DFT results

Ba3LaO4 (010) in Pmn2_1, 7.6 Å slab by optPBE-vdW => N(E) within ~0.2 eV of EF 0.301 states/eV per atom
PtSSe, Sb substituting for Se (site 2 of 3) in a sheet, 1 in 9 by r2SCAN => energy of substitution 1.10 eV
FePd3 (11-20) in R-3m, 8.2 Å slab by HSE06 (remark: doubtful: the cells may be in different spin or electronic states, so their differences needn't come from the stated change) => work function 4.50 eV
HfBi2Sb in Cmc2_1 by PBEsol => volume 25.9 A^3/atom